Q: What does r2SCAN give for hexagonal MoSi2 (P6222) (C40-type, [0001] tensile loading, transverse and shear stresses relaxed) (remark: treated as a metal, though r2SCAN gives it a small gap)?
A: The elastic modulus E in the small-strain limit is 384 GPa.

Task: estimate the r2SCAN result for CdSe (F-43m) (in tension along [100], other stresses relaxed).
Answer: elastic modulus E in the small-strain limit 24.4 GPa